K2AgSbO4 [I-4], +1% biaxial strain in the (001) plane
functional: DFT (r2SCAN)
a-axis lattice constant: 6.406 Å
lattice parameter c: 7.150 Å
D_calc: 4.208 g/cm3
mean NN distance: 2.171 Å
minimum first-shell coordination distance d_min of Sb: 1.892 Å
maximum first-shell Sb–neighbour separation r_max: 1.892 Å

PbS [P21/m], at 6 GPa
functional: DFT (r2SCAN)
a-axis lattice constant: 5.624 Å
unit-cell parameter b: 3.855 Å
lattice parameter c: 9.447 Å
D_calc: 7.759 g/cm3
mean NN distance: 2.693 Å
minimum first-shell coordination distance d_min of S: 2.667 Å
experimental value: PbS (galena, Fm-3m) at ambient pressure: density 7.58 g/cm³ (specific gravity)